Computed values

r²SCAN run on tetragonal SrNbNO2 (I4cm) finished: second-order elastic constant C44 = 92.72 GPa, ν (Hill average) = 0.214, aggregate compressional wave velocity V_P = 6.491 km/s, v_t (polycrystal) = 3.913 km/s, Θ_D (elastic) = 541.9 K